Simulation summary

Na2SrCeO4 (P2/m) by r2SCAN -> mean Bader effective charge Q_B of Na 0.87 e, mean Bader effective charge Q_B of Sr 1.54 e, mean Bader effective charge Q_B of Ce 2.24 e, mean Bader effective charge Q_B of O -1.38 e
orthorhombic TiV2Ga (Ama2) by r2SCAN -> mean Bader effective charge Q_B of Ti 0.91 e, mean Bader effective charge Q_B of V 0.23 e, mean Bader effective charge Q_B of Ga -1.37 e
orthorhombic La3Ni3Zn (Cmcm) by r2SCAN -> mean Bader effective charge Q_B of La 1.11 e, mean Bader effective charge Q_B of Ni -0.97 e, mean Bader effective charge Q_B of Zn -0.42 e
triclinic C22H30N4O6 (P-1) by r²SCAN+rVV10 -> mean Bader effective charge Q_B of C 0.35 e, mean Bader effective charge Q_B of H 0.14 e, mean Bader effective charge Q_B of O -1.24 e, mean Bader effective charge Q_B of N -1.08 e
triclinic C30H28Cl2N4O2Pt (P-1) by r²SCAN+rVV10 -> mean Bader effective charge Q_B of N -0.87 e, mean Bader effective charge Q_B of H 0.06 e, mean Bader effective charge Q_B of Pt 0.72 e, mean Bader effective charge Q_B of C 0.12 e, mean Bader effective charge Q_B of O -0.81 e, mean Bader effective charge Q_B of Cl -0.54 e
tetragonal NbNi3Ga2 (P4/mmm) by r2SCAN -> mean Bader effective charge Q_B of Nb 0.88 e, mean Bader effective charge Q_B of Ni -0.50 e, mean Bader effective charge Q_B of Ga 0.32 e
orthorhombic Cs2NaHgCl5 (Cmc2_1) by r²SCAN+rVV10 -> mean Bader effective charge Q_B of Cs 0.86 e, mean Bader effective charge Q_B of Na 0.87 e, mean Bader effective charge Q_B of Hg 0.93 e, mean Bader effective charge Q_B of Cl -0.71 e
trigonal RbSrVBr6 (P-31c) by r²SCAN+U+rVV10 -> mean Bader effective charge Q_B of Rb 0.86 e, mean Bader effective charge Q_B of Sr 1.60 e, mean Bader effective charge Q_B of V 1.67 e, mean Bader effective charge Q_B of Br -0.69 e
Sr2Pd3PtIn4 (P-4m2) by r2SCAN -> mean Bader effective charge Q_B of Sr 1.44 e, mean Bader effective charge Q_B of Pd -0.95 e, mean Bader effective charge Q_B of Pt -1.21 e, mean Bader effective charge Q_B of In 0.30 e
orthorhombic ZrMo2O8 by r2SCAN -> mean Bader effective charge Q_B of Zr 2.78 e, mean Bader effective charge Q_B of Mo 2.78 e, mean Bader effective charge Q_B of O -1.04 e
monoclinic Mn2TaTe3 (P2_1/m) by r²SCAN+rVV10 -> mean Bader effective charge Q_B of Mn 0.58 e, mean Bader effective charge Q_B of Ta 1.01 e, mean Bader effective charge Q_B of Te -0.72 e
tetragonal Mg3Ag4Al (I4/mmm) by r2SCAN -> mean Bader effective charge Q_B of Mg 1.57 e, mean Bader effective charge Q_B of Ag -1.38 e, mean Bader effective charge Q_B of Al 0.83 e
cubic AgMn4S8 (F-43m) by r2SCAN -> mean Bader effective charge Q_B of Ag 0.48 e, mean Bader effective charge Q_B of Mn 1.35 e, mean Bader effective charge Q_B of S -0.74 e
CaPt2Si3 (C2/m) by r2SCAN -> mean Bader effective charge Q_B of Ca 1.41 e, mean Bader effective charge Q_B of Pt -1.64 e, mean Bader effective charge Q_B of Si 0.62 e
Y8CAs3S3 (R-3m) by r2SCAN -> mean Bader effective charge Q_B of Y 1.67 e, mean Bader effective charge Q_B of C -2.36 e, mean Bader effective charge Q_B of As -2.00 e, mean Bader effective charge Q_B of S -1.67 e
cubic RuRhCuGe (F-43m) by r2SCAN -> mean Bader effective charge Q_B of Ru -0.24 e, mean Bader effective charge Q_B of Rh -0.41 e, mean Bader effective charge Q_B of Cu 0.24 e, mean Bader effective charge Q_B of Ge 0.41 e
tetragonal YCu2Al9 (I4_1/amd) by r2SCAN -> mean Bader effective charge Q_B of Y 1.60 e, mean Bader effective charge Q_B of Cu -1.96 e, mean Bader effective charge Q_B of Al 0.26 e
tetragonal Y2GaSi2 (P4/mbm) by r2SCAN -> mean Bader effective charge Q_B of Y 1.56 e, mean Bader effective charge Q_B of Ga -0.49 e, mean Bader effective charge Q_B of Si -1.32 e
monoclinic CdSO4·H2O (P2_1/c) by r2SCAN -> mean Bader effective charge Q_B of Cd 1.47 e, mean Bader effective charge Q_B of H 0.65 e, mean Bader effective charge Q_B of S 4.08 e, mean Bader effective charge Q_B of O -1.37 e
LaPt4Zn (F-43m) by r2SCAN -> mean Bader effective charge Q_B of La 1.67 e, mean Bader effective charge Q_B of Pt -0.52 e, mean Bader effective charge Q_B of Zn 0.41 e
orthorhombic PbTm2Se4 (Pnma) by r²SCAN+rVV10 -> mean Bader effective charge Q_B of Pb 1.06 e, mean Bader effective charge Q_B of Tm 1.91 e, mean Bader effective charge Q_B of Se -1.22 e
rhombohedral Am6MoO12 (R-3) by r2SCAN -> mean Bader effective charge Q_B of Am 2.08 e, mean Bader effective charge Q_B of Mo 2.74 e, mean Bader effective charge Q_B of O -1.27 e
monoclinic GeSb3Te6 (P2_1/m) by r²SCAN+rVV10 -> mean Bader effective charge Q_B of Ge 0.41 e, mean Bader effective charge Q_B of Sb 0.60 e, mean Bader effective charge Q_B of Te -0.37 e
tetragonal CaZrRh (P4/nmm) by r2SCAN -> mean Bader effective charge Q_B of Ca 1.30 e, mean Bader effective charge Q_B of Zr 1.23 e, mean Bader effective charge Q_B of Rh -2.53 e
orthorhombic MgGaMoO4 (Imma) by r²SCAN+U -> mean Bader effective charge Q_B of Mg 1.76 e, mean Bader effective charge Q_B of Ga 1.94 e, mean Bader effective charge Q_B of Mo 1.91 e, mean Bader effective charge Q_B of O -1.40 e
monoclinic Ca2AuAl (P2_1/m) by r2SCAN -> mean Bader effective charge Q_B of Ca 1.36 e, mean Bader effective charge Q_B of Au -2.40 e, mean Bader effective charge Q_B of Al -0.31 e
C12H16O2 (P21/c) by r²SCAN+rVV10 -> mean Bader effective charge Q_B of C 0.17 e, mean Bader effective charge Q_B of H 0.03 e, mean Bader effective charge Q_B of O -1.22 e
ScHf2Pd4Si4 (Immm) by r2SCAN -> mean Bader effective charge Q_B of Sc 1.60 e, mean Bader effective charge Q_B of Hf 1.70 e, mean Bader effective charge Q_B of Pd -0.95 e, mean Bader effective charge Q_B of Si -0.30 e
hexagonal Ba4RhCuZn2 (P-6m2) by r²SCAN+rVV10 -> mean Bader effective charge Q_B of Ba 0.77 e, mean Bader effective charge Q_B of Rh -1.33 e, mean Bader effective charge Q_B of Cu -0.83 e, mean Bader effective charge Q_B of Zn -0.46 e
NaCl-type RbI by r²SCAN+rVV10 -> mean Bader effective charge Q_B of Rb 0.82 e, mean Bader effective charge Q_B of I -0.82 e
orthorhombic Ho5PdBi2 (Pnma) by r²SCAN+rVV10 -> mean Bader effective charge Q_B of Ho 1.25 e, mean Bader effective charge Q_B of Pd -2.54 e, mean Bader effective charge Q_B of Bi -1.86 e
tetragonal CaTi4Ir5 (P4/mmm) by r2SCAN -> mean Bader effective charge Q_B of Ca 1.28 e, mean Bader effective charge Q_B of Ti 1.57 e, mean Bader effective charge Q_B of Ir -1.51 e